Computed values

* CaAgGa3 (space group I4mm): GGA-PBEsol enthalpy of formation -0.38 eV per atom